Simulation summary

bixbyite In2O3 (Ia-3), Ru substituting for In (site 1 of 2), 1 in 16 by LDA -> total magnetic moment per cell 1.074 μ_B, maximum spin magnetic moment on a single atom 0.879 μ_B
tetragonal RhNb (P4/mmm), (101) slab, d_slab = 4.6 Å by WC (remark: doubtful: it includes the strain energy of another functional's geometry) -> E_surf 2.30 J/m²
tetragonal Ga4ZnCu3Ca2 (P-4m2), neutral Ga_Cu defect (4-fold site), relative to the pure elements, supercell of 30 atoms by r2SCAN+D3(BJ) (remark: doubtful: it includes the strain energy of another functional's geometry) -> formation energy E_f -0.59 eV
Zr2Ta3C5 (I4/mmm), neutral C vacancy (next to 6 Ta), 50-atom cell by r²SCAN -> mean outward relaxation of the nearest neighbours around the defect 0.123 angstrom, displacement d_max of the most displaced host atom 0.157 angstrom
tetragonal Ga5Mn (I4/mcm), Zn_Ga defect (9-fold site), 1 out of 20 by GGA-PBEsol -> substitutional energy 0.36 eV
cubic CuFeHf2 (Fm-3m), (110) slab, d_slab = 8.9 Å by PET-OMat-S (machine-learned potential) -> E_surf 1.59 J/m²
laurionite-type HPbOI, (010) slab, d_slab = 8.3 Å by sX-LDA -> VBM depth below vacuum 5.85 eV
tetragonal ZnTe (P42/mnm) by vdW-DF2 (remark: doubtful: it includes the strain energy of another functional's geometry) -> formation energy -0.42 eV/atom; vs observed: ZnTe (F-43m): formation enthalpy = -28.5 kcal/mol, or -0.618 eV/atom (298 K)
tetragonal InAu3Zr4 (P4/mmm), neutral Au_i defect, 32-atom simulation cell by HSE -> electronic DOS in a window of about ±0.4 eV centered on the Fermi energy 0.703 states/eV per atom
triclinic SnCsFBr2 (P-1), neutral v_Br defect (site 1 of 2), relative to the pure elements, supercell of 30 atoms by LDA (remark: doubtful: it includes the strain energy of another functional's geometry) -> formation energy E_f 3.50 eV
monoclinic MoMgO4 (C2/c) by LDA (remark: doubtful) -> harmonic average of the effective mass of holes over crystal directions 1.361 mₑ
monoclinic Y4P4TeSe3 (Cm) by r²SCAN -> cell volume per atom 22.2 Å³ per atom